Calculated properties

Compound; Symmetry; System; Theory; Remark; net magnetic moment of the simulation cell (spin only) [μB]; Maximum local spin moment [μB]
hexagonal ordered In0.5Ga0.5Se; P-6m2, #187; Ge_Ga, 12.5% Ge doping; PBE+D3(BJ); doubtful: the moment doesn't fit the electron count, so bands are partly filled on this k-mesh; 0.666; 0.082